{"compound": "Mg3Rh4Al", "space_group": "P4/mmm", "method": "PBEsol", "density of states within about 0.2 eV of the Fermi level [states/eV per atom]": 0.465, "shear modulus (Hill average) [GPa]": 77.14, "Young's modulus (Hill average) [GPa]": 196.2, "elastic constant C11 [GPa]": 237.9, "elastic constant C12 [GPa]": 101.7, "elastic constant C13 [GPa]": 101.4}